Computed values

formula	space group	case	theory	remark	result
gas-phase dissociative electron attachment e⁻ + GaMe2(NHtBu) → GaMe(NHtBu) + CH3⁻	-	-	B2GP-PLYP-D3(BJ)//ωB97X-D3(BJ)	not checked against measurements	thermochemical threshold energy at 0 K 3.24 eV
gaseous niobium pentafluoride (NbF5)	-	F atom (bonded to Nb; F-Nb 1.87 Å; one of 2 alike), isolated molecule	RPBE ΔSCF on r2SCAN+rVV10 geometries	its lab check passed, but lacked some of these elements	core-level F 1s binding energy (from the vacuum level, calibrated to one measured line) 692.22 eV; core-level F 1s binding-energy shift (relative to F bonded to H in gaseous HF) -2.09 eV
hydrogenated amorphous silicon carbonitride (SiCN:H) with 39% H (modelled as Si36N22C28H54)	-	reaction Si-H + CH3OH → Si-OCH3 + H2 of one molecule with one Si-H bond, at one 1.5 Å bond picked for a low transition state, with the attacked Si bonded to 2 H, 1 N and 1 C, and the leaving H to 1 Si	r2SCAN+rVV10	the glass is a bond-switching model	zero-point correction to the energy of the molecule beside the bond before it reacts (relative to the free gas and the empty glass) 0.03 eV; zero-point correction to the transition-state energy (relative to the free gas and the empty glass) -0.08 eV; zero-point correction to the reaction energy (from the free gas and the empty glass, with the by-product removed to the gas) -0.18 eV
gas-phase dissociative electron attachment e⁻ + Hdmap → (CH3)2NCH2CHCH3⁻ + OH	-	parent molecule: 1-dimethylamino-2-propanol	r2SCAN-D4//ωB97X-D3(BJ)	not checked against measurements	thermochemical threshold energy at 0 K 3.86 eV
interstitial H in amorphous In-Ga oxide (In:Ga = 1:2)	-	-	r²SCAN	a learned potential made the glass; not checked against measurements; the RPA puts such levels lower in energy	standard deviation over sites of the transition level (+1/-1, counting only the hydride at -1) 0.19 eV
a-InGaZnO4	-	O atom (bonded to 1 In, 2 Ga and 1 Zn; 2.57 Å from the defect) at interstitial H (charge -1; as H on metal; nearest metals Zn at 1.6 Å, Zn at 1.7 Å, Ga at 2.5 Å, Ga at 2.8 Å and In at 3.5 Å)	r²SCAN	not checked against measurements; a learned potential made the glass; usually not the lowest form at this charge; includes a lasting rearrangement of the glass; without the cell's charged background, about 0.2 eV higher per unit of positive charge; with the core hole its sign may differ	initial-state O 1s binding-energy shift (relative to its element's mean in the defect-free film) 0.67 eV; initial-state O 1s binding-energy shift (relative to the same atom without the defect) -0.13 eV
c-Si	-	Ge–vacancy pair, charge +1, spin 1/2, about Cs symmetry, nucleus: Si with 4 Si at 2.36 Å, 5.92 Å from the atom with the most spin, mean of 2 alike	r2SCAN on HSE06 geometries	sensitive to the k-mesh; the isotropic part lacks core polarization	isotropic ²⁹Si hyperfine coupling a -12.5 MHz; axial ²⁹Si hyperfine coupling b (A∥ = a + 2b) -1.85 MHz
Ni3Si	Pm-3m	Cl interstitial defect	GGA-PBEsol	not checked against measurements; a host atom left its site as it relaxed	formation energy relative to that of Cl's most stable site (extreme Ni-rich limit, where a native defect costs no energy) 4.34 eV; formation energy relative to that of Cl's most stable site (extreme Si-rich limit, where a native defect costs no energy) 3.08 eV; formation energy relative to that of Cl's most stable site (chemical potentials midway between their two extremes) 3.43 eV
hexagonal ZnO (P63mc) with Y substituting for 6.25% of the Zn atoms (2.6×10²¹ cm⁻³)	-	periodic neutral impurities, r2SCAN lattice of the undoped host, spin-orbit coupling neglected	HSE06 on r2SCAN geometries	this method missed its lab check	Fermi level above the valence band edge 4.101 eV; rise of the absorption edge 1.826 eV; optical effective mass of the electrons 0.532 m_e; unscreened plasma energy 2.62 eV
near-interface interstitial H atom in the pseudomorphic Al0.25Ga0.75N-on-GaN(0001) stack	-	0.1 Å into the Al0.25Ga0.75N from interface 2, the N face, (000-1), of GaN against Al0.25Ga0.75N, bonded to 1 Ga + 1 N at charge +1, bonded to 1 Al + 2 Ga at charge -1, Fermi level at the VBM of GaN, against H2 molecules	HSE	one site in one model; its depth differs with its charge; not checked against measurements	formation energy (charge +1) -0.63 eV
a single Mo adatom on Mo(110) with Ga in a quarter of its top layer	-	-	transition-state theory on r2SCAN+rVV10	not checked against measurements; the added element's arrangement is assumed	rate per path of hopping in the easiest direction (25 °C) 2e-09 s⁻¹; rate per path of hopping in the easiest direction (100 °C) 3.5e-05 s⁻¹; rate per path of hopping in the easiest direction (250 °C) 2.5 s⁻¹; rate per path of hopping in the easiest direction (400 °C) 1200 s⁻¹
gaseous IrO4	-	name: iridium tetroxide	ωB97M-V//ωB97X-D3(BJ)	-	change in the cation's energy on relaxing from the neutral's geometry -0.27 eV; change in the anion's energy on relaxing from the neutral's geometry -0.24 eV
an adlayer of NH2 on Ru(10-15)	-	1.35 nm² cell	rev-vdW-DF2	a forced packing, past saturation	work function (16.2 per nm²) 2.88 eV; mean Bader charge per adsorbate (16.2 per nm²) -0.35 e
Si occupying Ti sites at the (113) twin plane in C54 TiSi2	-	1.4 solute atoms per nm², with a the shortest axis and c the longest	r²SCAN	-	shortest Si-Si distance 2.52 Å; shortest Si-Ti distance 2.68 Å; Bader charge of the Si solute -0.27 e; expansion normal to the boundary, relative to the clean one 0.00 Å
gas-phase dissociative ionization e⁻ + BCl3(thf) → BCl2(thf) + Cl⁺ + 2 e⁻	-	thf: tetrahydrofuran	B2GP-PLYP-D3(BJ)//ωB97X-D3(BJ)	not checked against measurements	thermochemical threshold energy at 0 K 17.84 eV
gaseous WOCl2	-	name: dichlorooxotungsten	binary-encounter-Bethe (BEB) theory on Hartree-Fock orbitals with an ωB97M-V threshold	not checked against measurements; Hartree-Fock's electronic state may differ from DFT's; a ground state's spin is unsure	peak total electron-impact ionization cross section 11.1 Å²; electron energy at the peak of the ionization cross section 78 eV
pair of Pt(111) electrodes separated by amorphous Al2O3	-	Al atom (bonded to 5 O at 1.81 to 2.02 Å; 3.9 Å into the amorphous Al2O3 from the electrode's outer plane) in a stack	LAK ΔSCF on r2SCAN geometries	atoms' shifts narrowly missed their lab check; one small model of the interface; the oxide's binding energies are probably too high	core-level Al 2p binding energy (from the Fermi level, calibrated to one measured line) 74.26 eV
Mg-doped tetragonal (P42/nmc) ZrO2 with Mg on 3.12% of cation sites and compensating vacancies on 1.56% of O sites	-	on a (001) polar-phase template at -3% epitaxial strain, in its own energetically favored orientation, one Zr31MgO63 quasirandom configuration	r2SCAN+rVV10	-	effective coordination number of Mg 5.2; mean bond length of Mg 2.089 Å; effective coordination number of Zr 6.7; mean bond length of Zr 2.139 Å; effective coordination number of O 3.4; mean bond length of O 2.138 Å
clean Mo(110) vs. a-Si3N4 bearing 4.3 NH2/nm² and 4.3 NH/nm²	-	initial uptake of MoCl5 after the inhibitor diethyl disulfide (100 Pa; a layer with a one-molecule gap in each cell wherever it stays), precursor gas at 10 Pa	transition-state theory on rev-vdW-DF2//r2SCAN+rVV10 (no better than guessing on published processes)	this method missed its lab check on sticking probabilities; first steps on ideal surfaces, not a film's selectivity; one patch of a glass that a learned potential made; the limits are for a further step that takes 1 s or no time; the slab has a lower form; this approach missed its lab check on selectivity; uptake on Mo(110) is rough; uptake on Si3N4 may be too high	lower limit of log10 of the uptake rate on Mo(110) over that on Si3N4 (550 °C) 0.4; upper limit of log10 of the uptake rate on Mo(110) over that on Si3N4 (550 °C) 1.4
free pair of neutral potassium and manganese atoms	-	lowest state found, a positive value means Mn is the positive end of the dipole	scalar-relativistic r2SCAN	-	dipole moment (1.8 Å apart) -5.21 D; dipole moment (2 Å apart) -5.33 D; dipole moment (2.2 Å apart) -5.46 D; dipole moment (2.4 Å apart) -5.59 D; dipole moment (2.6 Å apart) -5.74 D; dipole moment (2.8 Å apart) -5.91 D
gas-phase reaction Ru(C2H5)Cp(CO) + Si(OH)(NH2)3 → RuH(OSi(NH2)3)(C2H5)Cp(CO)	-	second reactant: a molecular model of a silanol on nitride; surface modeled: silicon nitride	transition-state theory with Eckart tunneling on r2SCAN-D4//ωB97X-D3(BJ)	not checked against measurements	log10 of the rate constant in cm³ molecule⁻¹ s⁻¹ (100 °C, high-pressure limit) -24.7; log10 of the rate constant in cm³ molecule⁻¹ s⁻¹ (200 °C, high-pressure limit) -23.0; log10 of the rate constant in cm³ molecule⁻¹ s⁻¹ (300 °C, high-pressure limit) -21.8; log10 of the rate constant in cm³ molecule⁻¹ s⁻¹ (400 °C, high-pressure limit) -20.9
OH-terminated α-cristobalite SiO2(101), 4.9 single SiOH/nm²	-	reaction O-Hf(OMe)3* + H2O → O-Hf(OH)(OMe)2* + MeOH (co-reactant's ligand exchange; following O-H* + Hf(OMe)4 → O-Hf(OMe)3* + MeOH; the grafted Hf is bonded to one O and one OH of the surface), surface supercell of 1.63 nm²	transition-state theory on rev-vdW-DF2//r2SCAN+rVV10	r2SCAN+rVV10 missed its lab check on barriers; the products lie above the transition state	log10 of the rate constant of crossing the barrier in s⁻¹ (from the adsorbed state, 100 °C) 9.3; log10 of the rate constant of crossing the barrier in s⁻¹ (from the adsorbed state, 200 °C) 10.0; log10 of the rate constant of crossing the barrier in s⁻¹ (from the adsorbed state, 300 °C) 10.4; log10 of the rate constant of crossing the barrier in s⁻¹ (from the adsorbed state, 400 °C) 10.7
pristine NiAl(110)	-	N atom (in C6H18N3Si; bonded to 2 C and Si) of reacted SiH(NMe2)3 (split into C6H18N3Si (on Al and Ni) and H (on Ni)), areal coverage of 1.08 per square nanometer	r2SCAN on r2SCAN+rVV10 geometries	other products may be lower; the hole is probably overscreened in this small cell	Bader charge of N (with the core hole, counting its charge) -1.32 e; adsorbate's gain of Bader electrons with the core hole (which overstates the charge transfer) 0.63
gas-phase dissociation MoCp(OH)⁻ → MoCp + OH⁻	-	-	ωB97M-V//ωB97X-D3(BJ)	not checked against measurements	dissociation energy at 0 K 3.96 eV
a free-standing (101) film of 8 cation layers cut from polar orthorhombic (Pca21) ZrO2	-	polar axis c, at -1.5% biaxial strain, bare, faces named by its polarization as cut	r2SCAN+rVV10	this method missed its lab check; the film left that phase as it relaxed, and what it became depends on the search	change from the bulk in the spacing between cation layers 7 and 8 (counted from the polarization's positive face) -14.8 %
rutile-type TiO2 with 2 substitutional Al on the Ti sublattice and 1 vacancy on the O sublattice per 16-formula-unit cell	-	most stable configuration found, (101)-oriented film, -2% in-plane biaxial strain, P1 symmetry	HSE06 on r2SCAN+rVV10 geometries	not checked against measurements; the rutile cell can't hold a distortion that may lower it; for one orientation of the dopants	calculated band gap 3.5 eV
Mg and Ge co-doped wurtzite GaN (16.7% and 16.7% of cation sites, respectively)	-	cell and ions relaxed to zero stress, single Ga32Mg8Ge8N48 SQS cell	r²SCAN	not checked against measurements	longitudinal sound speed along c at open circuit 8.00 km/s
decomposition of surface-bound CH3CH to surface-bound CH3 and CH on aluminum-terminated Al3Ti(110)	-	-	RPBE//rev-vdW-DF2	not checked against measurements	reaction energy (each species adsorbed separately) 0.17 eV
an O vacancy near the interface of amorphous Al2O3 on bixbyite In2O3(001)	-	0.1 Å into the amorphous Al2O3 from interface 1, total charge +1, reaction: H in the O vacancy → the vacancy + H on a nearby anion	r2SCAN + harmonic transition-state theory	one path at one site in one model; only H's modes are counted; no tunnelling; not checked against measurements	kinetic isotope effect on the forward rate, hydrogen over deuterium (at 125 °C) 2.0; kinetic isotope effect on the forward rate, hydrogen over deuterium (at 400 °C) 1.6; kinetic isotope effect on the reverse rate, hydrogen over deuterium (at 125 °C) 5.3; kinetic isotope effect on the reverse rate, hydrogen over deuterium (at 400 °C) 2.7
CH3CH* → CH3* + CH* on Pt(111)	-	-	harmonic transition-state theory on r2SCAN+rVV10//rev-vdW-DF2	the same calculation in rev-vdW-DF2 missed its lab check on barriers	log10 of the forward rate constant in s⁻¹ (200 °C) 1.4; log10 of the forward rate constant in s⁻¹ (300 °C) 3.4; log10 of the forward rate constant in s⁻¹ (400 °C) 4.9; log10 of the backward rate constant in s⁻¹ (300 °C, per site at unit coverages) -2.2
4H-SiC	P63mc	interstitial Cl	HSE	a lower state may be missing; a charge may not be stable; this method missed its lab check on levels	emission width at 300 K (hole capture at charge -1) 0.45 eV
SiH2OC(CH3)(CHC(CH3)(O)) on Ir(111)	-	-	rev-vdW-DF2	a pose with a barely broken bond is lower; some starts fell apart, so it may be short-lived	net Bader charge on the adsorbate 0.09 e; work function change on adsorption (one adsorbate per 1.03 nm²) -1.26 eV; highest harmonic wavenumber of the adsorbate 3056 cm-1